With DFT-LDA, we obtain for Hf0.5Zr0.5O2:Ce (Pca2₁, Ce on 6.25% of cation sites) (ε_biax = +2%, (001) film, one Hf15Zr15Ce2O64 SQS, monodomain, axes: 1 long, 3 along P (P = 0 in fluorite)) (remark: not checked against measurements) an effective d33 of a film clamped by its substrate, along the film normal of -6.61 pm/V.

Calculations on polar orthorhombic (Pca21) Hf0.5Zr0.5O2 with uncompensated vacancies on 3.12% of the O sites ((111) film at -2% biaxial strain, one quasi-random Hf16Zr16O62 cell, single domain, axis 1 the long one and 3 along the polarization as counted from fluorite) with DFT-LDA (remark: not checked against measurements) yield an effective d33 of a film clamped by its substrate, along the film normal of -3.48 pm/V.